According to PBEsol, Hf₄Zr₄Mo₃WIr₄ (P4̄3m) (+1.5% equibiaxial strain in (001)) has a D(E) averaged from about 0.4 eV below to about 0.4 eV above E_F of 0.791 states/eV per atom, an E_strain of 8.816 meV per atom and a ⟨σ_∥⟩ (tension positive) of 5.408 GPa.

According to LDA, Hf₂NiCu₃AlGa (P3m1) (under 7.5 GPa pressure) has a D(E) averaged from about 0.4 eV below to about 0.4 eV above E_F of 0.415 states/eV per atom.

At the PBEsol level, CoNiAgAl₃ (I4/mmm) shows a D(E) averaged from about 0.4 eV below to about 0.4 eV above E_F of 0.487 states/eV per atom.

According to HSE06, Sn₂WMoSe₈ (P3m1) has a D(E) averaged from about 0.4 eV below to about 0.4 eV above E_F of 0.155 states/eV per atom.

According to PBEsol, VAu₂ (Cmcm) (+3.6% equibiaxial strain in (010)) has a D(E) averaged from about 0.4 eV below to about 0.4 eV above E_F of 0.948 states/eV per atom, a maximum local spin moment of 1.983 Bohr magnetons, an E_strain of 39.22 meV per atom and a ⟨σ_∥⟩ (tension positive) of 9.863 GPa.

According to vdW-DF-cx, VS (Cmcm) has a D(E) averaged from about 0.4 eV below to about 0.4 eV above E_F of 0.725 states/eV per atom.

At the PBEsol level, CoPtNi₂Si₄ (I4mm) (I4mm configuration, 20% heteroatomic pairs) (remark: doubtful: it relaxed to a cell whose proportions differ from the given one's by over 8%) shows a D(E) averaged from about 0.4 eV below to about 0.4 eV above E_F of 0.371 states/eV per atom and an E − E(I4mm order, 100% unlike pairs) of 2.070 meV per atom.

According to HISS, La₄Bi₃Te (P2/c) (+0.5% equibiaxial strain in (100)) has a D(E) averaged from about 0.4 eV below to about 0.4 eV above E_F of 0.265 states/eV per atom, an E_strain of 0.468 meV per atom and a ⟨σ_∥⟩ (tension positive) of 0.418 GPa.

According to PBEsol, TaW₂Mo₅ (P4/mmm) has a D(E) averaged from about 0.4 eV below to about 0.4 eV above E_F of 0.485 states/eV per atom and an energy difference ΔE with respect to the I4/mmm ordered configuration of -1.006 meV per atom.

According to MS-B86bl, TiSn₂Te₆ (R3̄) (R3̄ configuration, 67% heteroatomic pairs) has a D(E) averaged from about 0.4 eV below to about 0.4 eV above E_F of 0.658 states/eV per atom.

According to PBEsol, BaGd2Te3 (C2/m) has a D(E) averaged from about 0.4 eV below to about 0.4 eV above E_F of 2.306 states/eV per atom and a maximum local spin moment of 6.915 Bohr magnetons.

At the r²SCAN level, BaPbHfNbO6 (P4/nmm) (remark: doubtful: the average over energy may be far from the value at the Fermi level itself, and can even change the other way) shows a D(E) averaged from about 0.4 eV below to about 0.4 eV above E_F of 0.329 states/eV per atom.

According to r²SCAN, HfTiPt₉In (I4/mmm) (under 8 GPa pressure) has a D(E) averaged from about 0.4 eV below to about 0.4 eV above E_F of 0.374 states/eV per atom.

At the PBEsol level, MnGaSn (I4/mmm) (spin polarisation off) shows a D(E) averaged from about 0.4 eV below to about 0.4 eV above E_F of 1.111 states/eV per atom and a total energy relative to the ferromagnetically initialized calculation of 231.4 meV per Mn atom.

At the OFR2 level, WCr3P6Sb2 (Cm) (remark: doubtful: the average over energy may be far from the value at the Fermi level itself, and can even change the other way) shows a D(E) averaged from about 0.4 eV below to about 0.4 eV above E_F of 0.340 states/eV per atom.

According to LDA, Ag8SbP2 (C2/m) (on the lattice of Pd8SbP2) has a D(E) averaged from about 0.4 eV below to about 0.4 eV above E_F of 0.252 states/eV per atom.

According to HSE12s+SOC, PtNi₅Si₆ (Pmm2) has a D(E) averaged from about 0.4 eV below to about 0.4 eV above E_F of 0.203 states/eV per atom.

At the PBEsol level, Co₄Pd₅PtNi₂ (P1) (P1 configuration, 25% heteroatomic pairs) shows a D(E) averaged from about 0.4 eV below to about 0.4 eV above E_F of 1.175 states/eV per atom, a spin polarisation of the electronic states near the Fermi level of -61.52 %, a maximum local spin moment of 1.973 Bohr magnetons and an E − E(P1 order, 40% unlike pairs) of -9.073 meV per atom.

At the BEEF-vdW level, Pt₇GeSi₆ (P4/mmm) (lattice parameters set to Co₇GeSi₆ values) shows a D(E) averaged from about 0.4 eV below to about 0.4 eV above E_F of 0.243 states/eV per atom.

At the r2SCAN+rVV10 level, GeAs₂Te₄ (R3m) (R3m configuration, 30% heteroatomic pairs) shows a D(E) averaged from about 0.4 eV below to about 0.4 eV above E_F of 0.151 states/eV per atom and an E − E(R3̄m order, 40% unlike pairs) of -3.659 meV per atom.

At the PBEsol level, TiTa₃Co₇Cu (P3m1) shows a D(E) averaged from about 0.4 eV below to about 0.4 eV above E_F of 1.340 states/eV per atom, a spin polarisation of the electronic states near the Fermi level of -8.50 % and a maximum local spin moment of 0.792 Bohr magnetons.

According to mBEEF, BaMg₆Ag₄ (P6̄m2) has a D(E) averaged from about 0.4 eV below to about 0.4 eV above E_F of 0.521 states/eV per atom.

At the rMS-RPBEl level, URe2 (P63/mmc) (+1% uniaxial strain along [0001]) shows a D(E) averaged from about 0.4 eV below to about 0.4 eV above E_F of 1.710 states/eV per atom.

At the SOGGA11 level, CuMn₂O₄ (Fd3̄m) (parallel spin configuration) shows a D(E) averaged from about 0.4 eV below to about 0.4 eV above E_F of 0.501 states/eV per atom, a spin polarisation of the electronic states near the Fermi level of -81.86 % and a maximum local spin moment of 2.351 Bohr magnetons.